Calculated properties

[r²SCAN+rVV10] Cl/NiAl(110) with 13.0 Cl atoms nm⁻² adsorbed on the originally clean surface, removal of one surface atom as Ni(g), surface area of 0.92 nm² per cell (remark: not checked against measurements; a rebuilt layer, which a real surface needn't reach; an upper bound; r2SCAN+rVV10's magnetism here may be an artefact): removal energy of the most easily removed site found, with surface species providing any ligands = 5.09 eV